First-principles data

Task: estimate the r2SCAN result for Fe8Al(100) (space group #139) (outermost layer Fe2Al, subsurface 3 Fe).
Answer: work function 3.8 eV